Computed values

r2SCAN+rVV10 run on 4H-SiC(0001), otherwise H-terminated, reaction BH3(g) → BH2* + H* (dissociative adsorption) at two neighbouring top atoms (bare Si and bare Si), 0.98 nm² supercell (remark: this method missed its lab check on barriers; a spin crossing wasn't calculated; no saddle was found) finished: activation barrier (from the start of the path) = 0.00 eV
PBEsol + Landauer transport run on Cu at the Σ19 (116)[1-10] symmetric tilt grain boundary in bcc Mo, substituting for Mo, 1.63 solute atoms per nm² (remark: the same calculation in r2SCAN missed its lab check on pure metals' clean boundaries; may not be converged) finished: specific resistance added to the clean boundary's = -0.042 fΩ m², specific resistance = 0.778 fΩ m², mean electron reflection probability = 49.7 %, Landauer conductance per area = 0.6391 ×10¹⁵ S/m²